First-principles data

formula & symmetry & case & method & remark & result \\
\hline
TiN(001)/m-HfO$_2$(010)/TiN(001) stack & - & added Si atom (bonded to 4 O at 1.61 to 1.68 Å; 3.1 Å into the monoclinic HfO2(010) from the electrode's outer plane) at Si on Hf's site (3.1 Å into the monoclinic HfO2(010) from the electrode's outer plane) in a stack & DFT (r2SCAN) & one small model of the interface; the stack has a lower, rebuilt form; includes a wider rearrangement of the stack & Bader charge of Si (ground state) 3.32 e; gain of electrons on the atom with a core hole (in the bands within about 1 eV of the Fermi level) 0.02 \\
amorphous In-Zn-O with In:Zn = 5:1 & - & In atom (bonded to 5 O; 3.82 Å from the defect) at an O vacancy (charge +2; the missing O was bonded to 1 In and 2 Zn; nearest metals Zn at 2.0 Å, Zn at 2.1 Å, In at 2.3 Å, Zn at 3.2 Å and In at 3.6 Å) & DFT (r2SCAN) & not checked against measurements; a learned potential made the glass; without the cell's charged background, about 0.2 eV higher per unit of positive charge; with the core hole its sign may differ & initial-state In 1s binding-energy shift (relative to its element's mean in the defect-free film) 0.08 eV; initial-state In 1s binding-energy shift (relative to the same atom without the defect) 0.08 eV \\
orthorhombic Si$_2$Ti & #70 & free-standing (111) slab, 0.87 nm thick,, a<b<c axis convention, 14 atomic layers, both sides ending in Si with the cut 0.28 Å above the next Si layer, ordered layer of adsorbed N (4.4 atoms/nm²) on the top surface, evaluated at 300 K for current along [1-10] & RPBE on rescaled r2SCAN geometries & not checked against measurements; for the clean film: partly reconstructed from the ideal cut & ratio to the clean film's ballistic conductance (along the same crystal direction) 0.926 \\
amorphous In-Ga-O with In:Ga = 1:1 & - & O atom (bonded to 2 In and 2 Ga at 1.91 to 2.44 Å), defect-free, melt-quenched sample 6 & LAK on r2SCAN geometries & such values missed their lab check; a learned potential made the glass; the sign means little, as η is near 1 & quadrupole coupling C_Q of ¹⁷O -2.16 MHz \\
Ge-alloyed polar Pca2₁ Hf$_{0.75}$Zr$_{0.25}$O$_2$ with Ge on 3.12% of cation sites & - & stress-free, one SQS (Hf$_{23}$Zr$_8$GeO$_{64}$), homogeneous switching, polar layers become spacers and spacers become polar & r2SCAN+rVV10 & this method missed its lab check; another path to the same state is lower; real films switch at far lower fields & intrinsic coercive field from the path's steepest slope (forward) 14.0 MV/cm; intrinsic coercive field from the path's steepest slope (backward) 14.2 MV/cm \\
cubic C & #227 & substitutional tungsten dopant, charge +1, spin 1/2, about D2d symmetry, nucleus: C with 4 C at 1.52 to 1.55 Å, 3.94 Å from the atom with the most spin, mean of 8 alike & DD-PBE0 on HSE06 geometries & - & isotropic ¹³C hyperfine coupling a 2.20 MHz; axial ¹³C hyperfine coupling b (A∥ = a + 2b) 0.56 MHz; net spin on the atom (in its Voronoi cell) 0.003 electrons \\
the reaction Co(acac)2* → Co(CH3C(O)CHC(CH2)O)(acac)* + H* on Si-terminated CoSi2(111) precovered with 6.1 Co per nm² & - & 1.49 nm² cell, acac: acetylacetonate & optB88-vdW//rev-vdW-DF2 & the same calculation in rev-vdW-DF2 missed its lab check on clean surfaces' barriers & activation barrier from the adsorbed reactant 0.69 eV; energy of the transition state relative to the gas-phase reactant -2.62 eV; energy of the transition state less that on the clean surface, both relative to the gas -1.04 eV \\
pristine (0001) face of beta-Si$_3$N$_4$ & - & band of the N-C stretch of CH2 bonded to C and N (mixed with the rock of CH3 bonded to C; the 2nd highest in wavenumber of 4 such; one mode per cell) at the reacting site after the step Hf(NEtMe)4 → Hf(NEtMe)3* + NEtMe*, 1.5 nm² per periodic cell & rev-vdW-DF2 & the product may have lower forms & mean length of the stretching bonds 1.512 Å \\
near-interface oxygen vacancy in the a-Al$_2$O$_3$/ZnO(11-20) stack & - & 2.3 Å into the ZnO from interface 1, total charge 0, reaction: the O vacancy + H2 → 2 H on its cations & hybrid DFT (HSE06) & one path at one site in one model; not checked against measurements & energy of the initial state relative to the neutral site alone and H2 in the gas 1.84 eV; energy of the final state relative to the neutral site alone and H2 in the gas 0.65 eV \\
amorphous In-Ga-Zn oxide (In:Ga:Zn = 5:1:6) & - & O atom (bonded to 1 In, 1 Ga and 2 Zn; 3.09 Å from the defect) at an O vacancy with one H 2.7 Å away (charge -1; as H on metal; the missing O was bonded to 2 In and 2 Zn; the metals nearest to the vacant site are In at 1.7 Å, Zn at 1.9 Å, In at 2.0 Å, Zn at 2.7 Å and Ga at 3.6 Å) & DFT (r2SCAN) & not checked against measurements; a learned potential made the glass; it may ionize in a larger cell; metals trap two of the electrons, and in HSE06 such forms are almost never as stable as charge +1; without the cell's charged background, about 0.2 eV higher per unit of positive charge; with the core hole its sign may differ & initial-state O 1s binding-energy shift (relative to its element's mean in the defect-free film) 0.86 eV; initial-state O 1s binding-energy shift (relative to the same atom without the defect) -0.03 eV \\
AlH(dmap) adsorbed on Al-terminated Ni2Al3(10-11) & - & dmap: 1-dimethylamino-2-propoxide & rev-vdW-DF2 & - & C-O bond length within the adsorbate 1.44 Å; Al-N bond length within the adsorbate 2.09 Å; C-N bond length within the adsorbate 1.48 Å; Al-H bond length within the adsorbate 1.72 Å \\
bare Ru(0001) surface & - & C atom (bonded to H, 2 C and Mo; C-C 1.39 to 1.42 Å, C-Mo 2.40 Å; one of 5 alike) of intact adsorbed Mo(C6H6)2, at a coverage of 0.99/nm² & r2SCAN ΔSCF on r2SCAN+rVV10 geometries & not checked against measurements; partly dissociated, with a bond stretched by over 18%; at best metastable, as a reacted form is lower; a charge-transfer final state, so the main line may lie higher & core-level C 1s binding-energy shift (relative to C bonded to H, 2 C and Mo in gaseous Mo(C6H6)2, after adding the adsorbate-free surface's work function) -0.03 eV; final-state (screening) part of the C 1s shift (relative to C bonded to H, 2 C and Mo in gaseous Mo(C6H6)2, after adding the adsorbate-free surface's work function) -2.26 eV \\
SiH$_2$Cl$_2$* dissociation to SiH$_2$Cl* + Cl* on the Ni/Si termination of NiSi(111), Cl-precovered at 6.9 nm⁻² & - & slab cell with a surface area of 1.16 nm² & harmonic transition-state theory on RPBE//rev-vdW-DF2 & the reactant is unbound in this method, so this means little & log10 of the forward rate constant in s⁻¹ (200 °C) -12.2; log10 of the forward rate constant in s⁻¹ (300 °C) -8.2; log10 of the forward rate constant in s⁻¹ (400 °C) -5.4 \\
initial intermediate of aqueous F⁻ cleavage of the Si-N bond in SiF$_3$-N(CH$_3$)SiH$_3$, a cluster model for SiCN & - & 3 further explicit waters, etchant at 1 mol/L, associative path; at this point: adduct & B3LYP-D4/C-PCM & - & Si-N distance (bond to the leaving group) 1.736 Å \\
GaN(000-1) surface with hydrogen adatoms & - & reaction NH2(g) + H* → NH3(g) (abstraction by a radical) at a surface N atom, H on 3 of every 4 surface atoms, 1.05 nm² slab cell & RPBE//r2SCAN+rVV10 & not checked against measurements & adsorption energy before reaction (negative if bound) -0.17 eV; reaction energy (from the separated reactants to the separated products) -0.21 eV; reaction energy (from the separated reactants to the adsorbed products, before desorption) -0.34 eV; desorption energy of the gaseous product 0.13 eV \\
amorphous InGaZnO4 of low density (4.75 g/cm³) & - & In atom (neighbours O at 2.07, 2.11 and 2.12 Å; nearest metal Ga at 2.96 Å; 1.72 Å from the defect) with the most spin in its sphere at an O vacancy with one H 4.1 Å away (charge 0; as H on metal; the missing O was bonded to 1 In and 2 Ga; the metals nearest to the vacant site are In at 1.7 Å, Ga at 2.3 Å, Zn at 2.3 Å, Zn at 3.8 Å and Ga at 3.8 Å) & LAK on r2SCAN geometries & a learned potential made the glass; this form is never the stable one in HSE06 & net s spin on the atom (in its PAW sphere) 0.179 electrons; net p spin on the atom (in its PAW sphere) 0.101 electrons; net d spin on the atom (in its PAW sphere) -0.005 electrons \\
amorphous In-Ga-Zn-O (In:Ga:Zn = 1:1:4) & - & O atom (of a hydroxyl; neighbours Ga at 1.87 Å (which has 4 O), Ga at 1.94 Å (5 O); H at 0.990 Å; 0.99 Å from the defect) at interstitial H (charge +1; as a hydroxyl; nearest metals Zn at 2.3 Å, Ga at 2.4 Å, Zn at 2.5 Å, Ga at 2.6 Å and Zn at 3.1 Å) & LAK on r2SCAN geometries & such values missed their lab check; a learned potential made the glass; includes a lasting rearrangement of the glass & quadrupole coupling C_Q of ¹⁷O 7.35 MHz; field-gradient asymmetry η 0.67 \\
rutile GeO$_2$ & - & germanium-site lanthanum, μ$_i$ = μ$_i$(pure element) for every species & rev-vdW-DF2 with HSE06 band edges & not converged with the cell's size; not checked against measurements & formation energy with Fermi level in mid gap 1.39 eV; most stable charge with Fermi level in mid gap -1 e \\
Si(001)–Al$_2$O$_3$ interface & - & Si atom (bonded to 1 H at 1.59 Å and 3 Si at 2.33 to 2.35 Å; bonded to the added H; 7.0 Å into the Si from the interface) at interstitial H (charge +1; 7.8 Å into the Si from the interface) in a stack & hybrid DFT (HSE06) & one small model of the interface & intrinsic-atomic-orbital (IAO) charge of Si (ground state) 0.23 e \\
SiO$_2$(101) (α-cristobalite, single SiOH: 4.9 nm⁻²) & - & O atom (in C10H10LaO3; bonded to 2 O) of the adsorbed product of the step O-La(C5H5)2* + O3 → O-La(C5H5)(C5H5O3)* (earlier: LaCp3 binds at O-H and loses Cp as CpH), at a coverage of 0.61/nm² & PBEsol ΔSCF on r2SCAN+rVV10 geometries & not checked against measurements; the product may have lower forms; less sure, as electrons probably drifted into a level that the hole pulls down & core-level O 1s binding-energy shift (relative to O bonded to 2 O in gaseous O3) -7.89 eV \\
reaction Al(iPr-amd)Cl2* → Al(iPr-amd)Cl* + Cl* on Al/Cu-terminated θ-CuAl2(101) & - & iPr-amd: N,N'-diisopropylacetamidinate & optB88-vdW//rev-vdW-DF2 & the same calculation in rev-vdW-DF2 missed its lab check & activation barrier from the adsorbed reactant 0.10 eV; energy of the transition state relative to the gas-phase reactant -1.14 eV \\
aqueous conversion of [Co(C2HO4)(H2O)5]²⁺ (octahedral, singlet, ligand bound by 1 carboxyl O, protonated at carboxyl O) to [Co(C2HO4)(H2O)4]²⁺ (octahedral, quintet, ligand bound by 2 carboxyl O, protonated at carboxyl O) & - & balanced by liquid water; ligand, in any protonation state: oxalate & LC-ωPBE-D3(BJ)/SMD//B3LYP-D4 with no outer waters & not checked against measurements & standard Gibbs energy change at 25 °C 40.3 kJ/mol \\
F out-diffusion at Si-terminated IrSi(011) & - & b shortest, c longest (b < a < c), F layer of 5.1 nm⁻², 4 per cell, least tightly bound atom from its most stable site at depth ≤ 2.15 Å to its most stable site on the surface, with the others still on the surface & rev-vdW-DF2 & not checked against measurements; a host atom moved far off its site; a lower route may have been missed & overall barrier (without zero-point energy) 1.75 eV; zero-point correction to the barrier -0.01 eV; rate prefactor (300 °C) 4e+12 s⁻¹ \\
amorphous In-Ga-Zn-O (In:Ga:Zn = 2:1:2) & - & O atom (bonded to 2 In and 1 Ga; 2.74 Å from the defect) at an O vacancy holding two H (charge 0; as two H on metals; the missing O was bonded to 3 In and 1 Zn; nearest metals In at 2.0 Å, Zn at 2.1 Å, In at 2.2 Å, In at 2.3 Å and Zn at 3.6 Å) & DFT (r2SCAN) & such values missed their lab check; a learned potential made the glass & quadrupole coupling C_Q of ¹⁷O 3.43 MHz; field-gradient asymmetry η 0.66 \\